First-principles data

Calculations on Rh$_{2}$CuAl$_{3}$ in P4/mmm, #123 with r2SCAN yield a volume of 13.1 Å³/atom.
With r2SCAN, we obtain for Ti$_{3}$C$_{2}$ in R3m, #160 a D(E) averaged from about 0.2 eV below to about 0.2 eV above E$_{F}$ of 0.615 states/eV per atom, a ħω_p (directional average) of 2.616 eV, an in-plane Drude plasma frequency of 2.821 eV, a free-carrier plasma energy in the c direction of 2.148 eV, a direction-averaged ρλ of 20.54 10⁻¹⁶ Ω m² and a resistivity–mean free path product in the basal plane of 18.75 10⁻¹⁶ Ω m².
Calculations on Tl$_{3}$VO$_{4}$ in Imm2, #44 (uniaxial [100] strain of +1.5%, laterally clamped) with PBEsol yield a min. optical phonon freq. at Γ (imag. as negative) of 20.54 cm⁻¹, an ε$_{∞}$ (isotropic average) of 5.728 and a directionally averaged long-wavelength refractive index of 2.393.
Calculations on AlB$_{2}$P$_{2}$As in Imm2, #44 with PBEsol (remark: without LO-TO splitting) yield a top zone-centre optical mode of 692 cm⁻¹.
Calculations on BaAu$_{2}$Ga$_{2}$ in I4/mmm, #139 (uniaxially strained by +1.5% along [001]) with PBEsol yield a volume of 22.5 Å³/atom.
With PBEsol, we obtain for MgGa5 in R32 a bulk resistivity at room temperature of 17.4 μΩ cm.
With PBEsol, we obtain for LaAlO$_{3}$ in Imma, #74 (using the YAlO$_{3}$ cell parameters) a static k value of 21.7. Measurements on unstrained LaAlO3 (phase not stated) find a static permittivity of 24.2 (300 K, at 10 GHz).
With SevenNet-l3i5 (machine-learned potential), we obtain for AgCuGa$_{2}$S$_{2}$Te$_{2}$ in C2, #5 a B$_{0}$ of 51 GPa.
With r2SCAN, we obtain for ordered Ga$_{0.8}$Al$_{0.2}$Sb in I$\bar{4}$, #82 an enthalpy of formation of -0.24 eV atom⁻¹.
With HSE06, we obtain for 2H-WTe$_{2}$ a computed smallest direct gap of 1.342 eV.
With r2SCAN, we obtain for BeHgMnSe$_{3}$ in Imm2, #44 (remark: not the ground state) a net magnetization of 0.83 μB per atom.
Calculations on Li4OBrI in I4mm with PBEsol yield an effective mass of electrons of 0.42 mₑ.